Computed values

Crystal	Symmetry	Case	Functional	Remark	Result
orthorhombic (Pca2_1) HfO₂(111) ferroelectric capacitor with Ru(0001) electrodes at zero bias	-	6 cation planes thick, hcp Ru strained to fit the film, abrupt single-domain model, polarization counted from cubic fluorite, with 1/2 H added for each outermost cation at its top interface, polarized away from the top interface	LDA on r²SCAN+rVV10 geometries	not checked against measurements	out-of-plane electric field in the film (negative if it opposes the polarization) 0.6 MV/cm
AgCl(100)	-	top Ag atom (originally bonded to 4 Cl) carrying 1 OCH3 (the surface has 1 Cl fewer), 1.81 nm² cell	r²SCAN+rVV10	the whole slab distorted, so it may not be the real surface	Bader charge of the Ag atom 0.58 e; total Bader charge of the ligands -0.57 e; outward displacement of the Ag atom -0.28 Å; length of the Ag atom's shortest bond to the surface 2.54 Å; number of the Ag atom's remaining bonds to the surface 2
amorphous In-Ga oxide (In:Ga = 2:1)	-	In atom (bonded to 5 O; to 6 O without the defect; 2.87 Å from the defect) at an O vacancy with one H 4.1 Å away (charge -1; as H on metal; the missing O was bonded to 1 In and 2 Ga; the metals nearest to the vacant site are In at 1.6 Å, In at 1.6 Å, In at 2.9 Å, In at 3.2 Å and Ga at 3.5 Å)	LAK on r²SCAN geometries	such values missed their lab check, which had only other elements; a learned potential made the glass; metals trap two of the electrons, and in HSE06 such forms are almost never as stable as charge +1	quadrupole coupling C_Q of ¹¹⁵In 290 MHz
initially bare 4H-SiC(11-20), after adsorbing 0.9 S per nm²	-	reaction 1/2 S2(g) → S(surface), 1.07 nm² cell	r²SCAN+rVV10	this method missed its lab check on metals	mean reaction energy (from zero up to this coverage) -2.10 eV
amorphous InGaZnO₄ quenched at 270 K/ps	-	O atom (neighbours Ga at 1.89 Å (which has 4 O), Zn at 1.99 Å (4 O), Zn at 2.02 Å (4 O), Ga at 2.08 Å (5 O)), pristine structure from quench run 8, 1 eV line broadening, absolute energy scale set by the measured peak of ZnO	r²SCAN with a full core hole	such values missed their lab check; a learned potential made the glass	onset of the O K-edge absorption (where the cross-section reaches 0.25 Mb) 532.60 eV; centroid of the O K-edge absorption (over 528 to 548 eV) 538.96 eV; peak energy of the O K-edge absorption (1st of 3 peaks) 534.9 eV; peak energy of the O K-edge absorption (2nd of 3 peaks) 538.0 eV; peak energy of the O K-edge absorption (3rd of 3 peaks) 541.0 eV
OsAl	Pm3̄m, No. 221	V_Os–Br complex, Br with 8 Al and 6 Os neighbors, including Os vacancy formation, chemical potentials from gaseous Br₂ for Br and the pure element for Os	PBEsol on rescaled r²SCAN geometries	not checked against measurements	solution energy (without zero-point energy) 3.19 eV; solution energy (with zero-point energy from r2SCAN) 3.20 eV
Rh_1 on Re(0001)	-	-	RPBE	the same calculation in r2SCAN+rVV10 missed its lab check on metal adatoms	adsorption energy from the free atom (negative if bound) -4.842 eV
single-layer α-In₂Se₃-structured Al₂SSe₂ with atomic planes S/Al/Se/Al/Se from the bottom up	-	fixed-lattice uniform reversal, polar form with bottom tetrahedral metal	DFT (LDA)	not checked against measurements	switching barrier (from the polar form) 99.01 meV per 5-atom cell; switching barrier (back from the reversed form) 45.04 meV per 5-atom cell